First-principles data

Crystal	Symmetry	Method	Atomic volume [Å3/atom]
cubic ordered PbTe0.75Se0.25	P-43m	PET-OMat-S+D3(BJ) (machine-learned potential)	45.6